a-InGaZnO4 (cooling rate 3 K/ps), In atom (bonded to 5 O and 1 H; to 6 O without the defect; 1.97 Å from the defect) at an O vacancy holding one H (charge +1; as H on metal; the missing O was bonded to 2 In and 1 Zn; nearest metals Zn at 2.1 Å, In at 2.1 Å, In at 2.1 Å, Ga at 3.0 Å and Zn at 3.5 Å); r2SCAN (remark: not checked against measurements; a learned potential made the glass; without the cell's charged background, about 0.2 eV higher per unit of positive charge; with the core hole its sign may differ); initial-state In 1s binding-energy shift (relative to its element's mean in the defect-free film): 0.59 eV; initial-state In 1s binding-energy shift (relative to the same atom without the defect): 0.49 eV
pristine TiN(100), bis(ethylcyclopentadienyl)ruthenium adsorbed on a full inhibitor layer of acetic acid (bound by AcOH → C2H3O2* + ½ H2; 5.6 per nm²), supercell area 1.78 nm², p_gas = 10 Pa; transition-state theory on rev-vdW-DF2//r2SCAN+rVV10 (remark: not checked against measurements; with estimated vibrations); log10 of the equilibrium fractional coverage by the intact molecule, ignoring reactions (250 °C): -10.6
α-Ga2O3, phosphorus on the oxygen site (P_O), q = -1; r2SCAN; distance from P to Ga (the 2 nearest Ga): 2.15 Å; stretching force constant between P and Ga (the 2 nearest Ga): 15.7 eV/Å²; distance from P to Ga (the 3rd to 4th nearest Ga): 2.21 Å; stretching force constant between P and Ga (the 3rd to 4th nearest Ga): 12.4 eV/Å²
palladium cluster (n = 3) on a bare alpha-phase Al2O3(0001) substrate, most stable structure located, not reacted with the substrate; r2SCAN+rVV10 (remark: this method missed its lab check; this method wrongly makes the bulk metal magnetic; the flat form isn't level); energy per atom relative to the bulk metal: 1.91 eV
gas-phase dissociative electron attachment e⁻ + Zr(vinyl)Cl3 → ZrCl3 + C2H3⁻; r2SCAN-D4//ωB97X-D3(BJ) (remark: not checked against measurements); thermochemical threshold energy at 0 K: 2.76 eV
vapor-phase conversion of ScCl3 and CH3 into ScCl2 and CH3Cl by an abstraction mechanism; transition-state theory with Eckart tunneling on ωB97M-V//ωB97X-D3(BJ) (remark: not checked against measurements; in ωB97M-V at 300 °C it's limited by the products' separation, so only an upper bound); log10 of the reaction probability per collision (100 °C, high-pressure limit): -18.8; log10 of the reaction probability per collision (200 °C, high-pressure limit): -15.0; log10 of the reaction probability per collision (300 °C, high-pressure limit): -12.7; log10 of the reaction probability per collision (400 °C, high-pressure limit): -11.1
clean ruthenium (0001) surface, reaction [C2F3O2]* + Ru(tmm)(CO)3 → [C2F3O2]Ru(tmm)(CO)2* + CO (Ru(tmm)(CO)3 = tricarbonyl(trimethylenemethane)ruthenium) at a full inhibitor layer of CF3COOH (bound by CF3COOH → C2O2F3* + ½ H2; 6.3 per nm²), less one molecule per cell,, 1.57 nm² supercell; rev-vdW-DF2//r2SCAN+rVV10 (remark: not checked against measurements; the separated products may be too high); reaction energy (from the separated reactants to the separated products): 2.43 eV
Si(111), with one H on each top Si atom, etch step Cl2(g) → Cl (on a further Si) + Cl (on a further Si), with the surface's Si-Si and Si-Si and Si-H parted (the first reaction of Cl2 near the Si-Si back bond of (*Si)2SiCl2; once the site has reacted with 1 HCl), 1.15 nm² cell; transition-state theory on rev-vdW-DF2//r2SCAN+rVV10 (remark: r2SCAN+rVV10 missed its lab check on barriers; another bond may react more easily); log10 of the rate of crossing the barrier in s⁻¹ (from the gas at 1 Torr, per free site, 25 °C): -1.7; log10 of the rate of crossing the barrier in s⁻¹ (from the gas at 1 Torr, per free site, 250 °C): 0.4; log10 of the rate of crossing the barrier in s⁻¹ (from the gas at 1 Torr, per free site, 600 °C): 1.7; log10 of the rate constant of crossing the barrier in s⁻¹ (from the adsorbed state, 25 °C): 4.1; log10 of the rate constant of crossing the barrier in s⁻¹ (from the adsorbed state, 250 °C): 7.9; log10 of the rate constant of crossing the barrier in s⁻¹ (from the adsorbed state, 600 °C): 9.9
AlN(0001), with NH2 on three in four of the top Al atoms and NH3 on the rest, tetrakis(tert-butoxo)hafnium adsorbed, 1.00 nm² cell; transition-state theory on rev-vdW-DF2//r2SCAN+rVV10 (remark: not checked against measurements; crowded by its periodic images; the polar slab has an unscreened field); Arrhenius activation energy of molecular desorption (250 °C): 0.90 eV; log10 of the rate constant of molecular desorption in s⁻¹ (150 °C): 8.6; log10 of the rate constant of molecular desorption in s⁻¹ (250 °C): 10.7; log10 of the rate constant of molecular desorption in s⁻¹ (350 °C): 12.0; log10 of the rate constant of molecular desorption in s⁻¹ (450 °C): 13.0
a shorted capacitor of polar (Pca21) ZrO2 (001) between Hf-ended HfN(111) electrodes, 8 cation planes thick, rock-salt HfN strained to fit the film, abrupt single-domain model, polarization counted from cubic fluorite; RPBE on r2SCAN+rVV10 geometries (remark: not checked against measurements; a band edge is near the Fermi level in r2SCAN+rVV10, so carriers may spill into the film); out-of-plane electric field in the film (negative if it opposes the polarization): -3.6 MV/cm
amorphous Ta2O5 with 4.7 OH per nm², (1-ethyl-1,4-cyclohexadiene)(ethylbenzene)ruthenium adsorbed, 1.27 nm² cell; transition-state theory on HSE06-D3(BJ)//r2SCAN+rVV10 (remark: not checked against measurements; one patch of a glass that a learned potential made; the slab has a lower form); Arrhenius activation energy of molecular desorption (250 °C): 1.58 eV; log10 of the rate constant of molecular desorption in s⁻¹ (150 °C): -0.3; log10 of the rate constant of molecular desorption in s⁻¹ (250 °C): 3.3; log10 of the rate constant of molecular desorption in s⁻¹ (350 °C): 5.8; log10 of the rate constant of molecular desorption in s⁻¹ (450 °C): 7.5
gas-phase electron-impact dissociative ionization e + ZrCl2I → ZrClI⁺ + Cl + 2e; ωB97M-V//ωB97X-D3(BJ) (remark: not checked against measurements); thermochemical threshold energy at 0 K: 12.35 eV